Simulation summary

[DFT (PBEsol)] Al5Co2MnPtAu (space group Pm): density of states within about 0.2 eV of the Fermi level = 0.455 states/eV per atom, spin polarisation near the Fermi level = -24.91 %, largest spin moment on one atom = 1.596 μB
[r2SCAN meta-GGA] orthorhombic TiTaNb2Ru4 (space group Amm2, no. 38), 2 GPa: density of states within about 0.2 eV of the Fermi level = 0.881 states/eV per atom
[PBEsol+D3(BJ)] orthorhombic LuGaSn (space group Imma, no. 74): density of states within about 0.2 eV of the Fermi level = 0.522 states/eV per atom
[DFT (PBE)] rock-salt CdTe (space group Fm-3m, no. 225) (remark: doubtful): density of states within about 0.2 eV of the Fermi level = 0.454 states/eV per atom
[DFT (PBEsol)] rhombohedral Au2In3Sb (space group R3m, no. 160): density of states within about 0.2 eV of the Fermi level = 0.370 states/eV per atom
[DFT-LDA] tetragonal Fe2IrAl (space group P4/mmm, no. 123): density of states within about 0.2 eV of the Fermi level = 1.414 states/eV per atom, mean Fermi velocity = 2.419 10⁵ m/s, spin polarisation near the Fermi level = -21.73 %, largest spin moment on one atom = 0.648 μB
[PW91] cubic PbGe (space group F-43m, no. 216): density of states within about 0.2 eV of the Fermi level = 0.195 states/eV per atom, mean Fermi velocity = 7.725 10⁵ m/s
[DFT (PBE)] BaTiO2Te (space group I4mm): density of states within about 0.2 eV of the Fermi level = 0.300 states/eV per atom